| Formula | Symmetry | System | Functional | Remark | Result |
|---|---|---|---|---|---|
| InSc3N4 | P-6m2, hexagonal | applied [11-20]–[0001] shear of +0.75% | r²SCAN+D3(BJ) | - | hole mass (harmonic mean over directions) 0.340 m_e; energy relative to the unstrained cell 0.291 meV/atom; shear stress 0.909 GPa |
| 2H delafossite CuInO2 | - | uniaxially strained by +3% along [0001] | AM05 | doubtful | uniaxial stress, positive in tension 7.399 GPa |